Within DFT-HSE06, SrCaF4 (space group No. 129) (superlattice period 2 + 2) is found to have a computed bandgap of 9.1 eV.

Within DD-r2SCANH, Ba3STe2 (space group No. 139) is found to have a computed bandgap of 2.9 eV.

Within DFT-PBEsol, EuIrCuZn (space group No. 160) is found to have a computed bandgap of 0.0 eV.

Ag2ZnSnS4 (space group I-42m) (+0.5% biaxial strain in the (110) plane) was studied in RS-DDH, where its computed bandgap equals 1.4 eV.

Sc3CoAl3Si2 (space group No. 189) was studied in DFT (LDA), where its computed bandgap equals 0.0 eV.

Ag2Sc2S3Se (space group No. 5) (biaxial ε_∥ = -2%, (001) plane) was studied in DFT-HSE06, where its computed bandgap equals 2.7 eV.

w-InN was studied in BEEF-vdW, where its computed bandgap equals 0.0 eV. When InN (P63mc) is measured, the band gap is 0.7 eV (approximate).

Within DFT (LDA), Ti3SiC (space group No. 221) (in the unit cell of Ti3GaC) is found to have a computed bandgap of 0.0 eV.

NbCoGe (space group No. 129) was studied in DFT-r2SCAN, where its computed bandgap equals 0.0 eV.

Within evGW0@r2SCAN, thortveitite-type In2Si2O7 (uniaxial strain ε = -0.8% along [010]) (remark: doubtful: the step to a band edge, which was taken from another method's bands, may not hold here) is found to have a computed bandgap of 5.7 eV.

Within N12, Sc3Co2Zn (space group No. 123) is found to have a computed bandgap of 0.0 eV.

Within HISS, Zr3NiO (space group No. 63) (biaxial ε_∥ = +2%, (001) plane) is found to have a computed bandgap of 0.0 eV.

SrPbCu2O2Se2 (space group No. 156) was studied in HSEsol+SOC, where its computed bandgap equals 0.0 eV.

anatase (TiO2) (biaxial ε_∥ = +2%, (100) plane) was studied in DFT-r2SCAN, where its computed bandgap equals 2.6 eV. In the lab, unstrained TiO2 (anatase, I41/amd) shows a band gap of 3.2 eV (bulk).

Within DFT-HSE06, vacancy-ordered double perovskite Cs2SnBr6 (space group No. 225) is found to have a computed bandgap of 2.5 eV.

MnAlIn (space group No. 74) was studied in PBEsol+DMFT (remark: not the ground state), where its computed bandgap equals 0.0 eV.

Within DFT-HSE06, ScAgSnS3 (space group Cmc21) is found to have a computed bandgap of 2.0 eV.

Within r2SCANh, LaInO3 (space group No. 74) is found to have a computed bandgap of 4.2 eV.

Within vdW-DF-C09, Ru2ZnAl3 (space group No. 65) is found to have a computed bandgap of 0.0 eV.

KCaYF6 (space group No. 174) was studied in DFT-HSE06, where its computed bandgap equals 9.5 eV.

KBaSF (space group P4/nmm) was studied in CAM-B3LYP, where its computed bandgap equals 6.6 eV.

RhBr3 (space group C2/m) (at 4 GPa) was studied in HSE06+D3, where its computed bandgap equals 2.5 eV.

ScBrCl2 (space group No. 1) was studied in evGW@r2SCAN, where its computed bandgap equals 7.3 eV.

W3TiV2C6 (space group No. 156) was studied in vdW-DF-C09, where its computed bandgap equals 0.0 eV.